DFT results

1. R-niobium pentoxide, uniaxial strain ε = +1% along [010]: GW (G0W0 from r2SCAN) theoretical Eg 3.75 eV [expt.: unstrained Nb2O5 (amorphous): band gap = 3.4 eV]